DFT results

hybrid DFT (HSE06) run on cubic Ti2MoGa (Fm-3m) (remark: doubtful: it includes the strain energy of another functional's geometry) finished: ΔEf = -0.4 eV per atom